Task: estimate the r2SCAN+rVV10 result for the N$_{2}$H$_{4}$ adsorption complex on fully NH-terminated TiN(111), the NH sitting in the following N layer positions (molecular adsorption, coverage 1.08 nm⁻²) (remark: an idealized termination).
Answer: net Bader charge on the adsorbate 0.00 e and work function change on adsorption -0.28 eV

Task: estimate the r2SCAN+rVV10 result for atomic H adsorbed on a free monolayer of MoS$_{2}$ (0.72 adsorbates per nm²).
Answer: net Bader charge on the adsorbate 0.03 e, vacuum level shift on adsorption -0.15 eV and magnitude of the adsorbate's Hirshfeld spin moment 0.08 μB

Q: What does rev-vdW-DF2 give for NH$_{2}$NH/Rh(111) with 1.3 acac nm⁻² preadsorbed (1.57 nm² cell, acac: acetylacetonate)?
A: The net Bader charge on the adsorbate is -0.11 e, the work function change on adsorption is -0.47 eV and the highest harmonic wavenumber of the adsorbate is 3350 cm-1.

Q: What does r2SCAN+rVV10 give for HF adsorbed on an amorphous SiO$_{2}$ surface with 2.1 –OTMS and 2.1 OH per nm² (molecular adsorption, coverage 0.69 nm⁻²) (remark: distant slab atoms move, so it may depend on the cell's size; one small patch, and a learned potential made the glass; the surface is metastable, as it has a lower form)?
A: The net Bader charge on the adsorbate is -0.03 e and the vacuum level shift on adsorption is 0.01 eV.

Q: What does r2SCAN+rVV10 give for benzene adsorbed on 4H-SiC(0001), with one OH on each top Si atom (molecular adsorption, coverage 1.02 nm⁻²) (remark: an idealized termination)?
A: The net Bader charge on the adsorbate is 0.04 e and the vacuum level shift on adsorption is -0.09 eV.

Task: estimate the rev-vdW-DF2 result for Al(C$_{2}$H$_{5}$)$_{3}$F on Al-terminated Al$_{3}$Ti(110).
Answer: net Bader charge on the adsorbate -0.97 e, work function change on adsorption (one adsorbate per 1.4 nm²) 0.28 eV and highest harmonic wavenumber of the adsorbate 3000 cm-1

Q: What does r2SCAN+rVV10 give for acetylacetone (enol) adsorbed on θ-TaN(0001), with a full layer of NH in the places of the next N (molecular adsorption, coverage 1.12 nm⁻²) (remark: an idealized termination)?
A: The net Bader charge on the adsorbate is -0.03 e and the work function change on adsorption is 0.02 eV.

Q: What does r2SCAN+rVV10 give for InEt3 adsorbed on amorphous InGaZnO4 with 6.9 OH per nm² (molecular adsorption, coverage 0.86 nm⁻²) (remark: one small patch, and a learned potential made the glass; the surface is metastable, as it has a lower form)?
A: The net Bader charge on the adsorbate is -0.05 e and the vacuum level shift on adsorption is 0.20 eV.

Q: What does rev-vdW-DF2 give for adsorbed CH$_{3}$C(O)CHC(CH$_{2}$)O on Al/Co-terminated CoAl(110)?
A: The net Bader charge on the adsorbate is -1.90 e, the work function change on adsorption (one adsorbate per 0.91 nm²) is -0.46 eV and the highest harmonic wavenumber of the adsorbate is 3098 cm-1.

Q: What does rev-vdW-DF2 give for MoF on Mo/N-terminated β-Mo$_{2}$N(001)?
A: The net Bader charge on the adsorbate is -0.10 e, the work function change on adsorption (one adsorbate per 1.08 nm²) is 0.68 eV and the highest harmonic wavenumber of the adsorbate is 622 cm-1.

Task: estimate the rev-vdW-DF2 result for OH on Si-terminated Mo$_{3}$Si(110).
Answer: net Bader charge on the adsorbate -0.81 e, work function change on adsorption (one adsorbate per 1.35 nm²) 0.08 eV and highest harmonic wavenumber of the adsorbate 3675 cm-1

Task: estimate the rev-vdW-DF2 result for adsorbed SiH$_{2}$ on the Si-terminated (011) facet of PtSi (axes chosen so that b < a < c).
Answer: net Bader charge on the adsorbate 0.43 e, work function change on adsorption (one adsorbate per 1.58 nm²) -0.15 eV and highest harmonic wavenumber of the adsorbate 2161 cm-1

Task: estimate the rev-vdW-DF2 result for CHCO on Ir(111).
Answer: net Bader charge on the adsorbate -0.32 e, work function change on adsorption (one adsorbate per 1.03 nm²) 0.18 eV and highest harmonic wavenumber of the adsorbate 2985 cm-1

Q: What does r2SCAN+rVV10 give for atomic Cl adsorbed on hydroxylated α-Al2O3(0001), with 15.3 bridging OH per nm² (coverage 0.73 per nm²)?
A: The net Bader charge on the adsorbate is -0.33 e, the vacuum level shift on adsorption is 0.58 eV and the magnitude of the adsorbate's Hirshfeld spin moment is 0.60 μB.

Q: What does r2SCAN+rVV10 give for atomic S adsorbed on bare CoSi2(111), ending in a Si-Co-Si trilayer (0.91 adsorbates per nm²) (remark: a bond of the surface opens)?
A: The net Bader charge on the adsorbate is -1.21 e, the work function change on adsorption is -0.09 eV and the magnitude of the adsorbate's Hirshfeld spin moment is 0.00 μB.

Q: What does r2SCAN+rVV10 give for acetylacetone (enol) adsorbed on Si(111), with one H on each top Si atom (molecular adsorption, coverage 0.87 nm⁻²) (remark: at best metastable, as a reacted form is lower in r2SCAN+rVV10)?
A: The net Bader charge on the adsorbate is -0.01 e and the vacuum level shift on adsorption is -0.45 eV.

Task: estimate the rev-vdW-DF2 result for Ni(EtCp) adsorbed on Si-terminated NiSi2(111).
Answer: net Bader charge on the adsorbate -0.66 e, work function change on adsorption (one adsorbate per 1.15 nm²) -0.52 eV and highest harmonic wavenumber of the adsorbate 3127 cm-1

Task: estimate the rev-vdW-DF2 result for adsorbed CH on Mo(110) with preadsorbed O at 10.7 atoms/nm² (slab cell with a surface area of 1.12 nm²) (remark: the layer has a lower arrangement that the search missed).
Answer: net Bader charge on the adsorbate -0.93 e, work function change on adsorption 0.04 eV and highest harmonic wavenumber of the adsorbate 2908 cm-1

Task: estimate the rev-vdW-DF2 result for Mo(OH) on Si-terminated Mo$_{5}$Si$_{3}$(110).
Answer: net Bader charge on the adsorbate 0.15 e, work function change on adsorption (one adsorbate per 1.01 nm²) -0.11 eV and highest harmonic wavenumber of the adsorbate 3689 cm-1

Task: estimate the r2SCAN+rVV10 result for HfCl$_{4}$ on GaN(0001) carrying Cl at a 3:4 ratio to the top Ga atoms (molecular adsorption, coverage 0.95 nm⁻²) (remark: the slab has an unscreened polarization field; a bond of the surface opens).
Answer: net Bader charge on the adsorbate 0.08 e and vacuum level shift on adsorption 0.86 eV

Task: estimate the r2SCAN+rVV10 result for TaF$_{5}$ on H-terminated Si$_{0.5}$Ge$_{0.5}$(100)-(2×1), with one H per dimer atom (molecular adsorption, coverage 0.82 nm⁻²) (remark: one random arrangement of the alloy).
Answer: net Bader charge on the adsorbate -0.16 e and vacuum level shift on adsorption 0.43 eV

Task: estimate the rev-vdW-DF2 result for atomic Al adsorbed on Al/Ni-terminated NiAl(110) precovered with 6.4 O per nm² (slab cell with a surface area of 0.94 nm²) (remark: the search may have missed a lower arrangement of the layer).
Answer: net Bader charge on the adsorbate 1.21 e, work function change on adsorption -0.53 eV and highest harmonic wavenumber of the adsorbate 332 cm-1

Q: What does r2SCAN+rVV10 give for β-phase Si$_{3}$N$_{4}$(0001) with 6.0 NH$_{2}$ and 6.0 NH per square nanometre and SiCl$_{4}$ adsorbed on it (molecular adsorption, coverage 0.67 nm⁻²)?
A: The net Bader charge on the adsorbate is -0.06 e and the vacuum level shift on adsorption is 1.32 eV.

Task: estimate the r2SCAN+rVV10 result for 1,3-dimethylimidazol-2-ylidene adsorbed on bare RuO2(110) (molecular adsorption, coverage 0.85 nm⁻²) (remark: the slab's magnetism is unchecked; the slab's magnetism is probably much exaggerated).
Answer: net Bader charge on the adsorbate 0.35 e, work function change on adsorption -1.65 eV and magnitude of the adsorbate's Hirshfeld spin moment 0.04 μB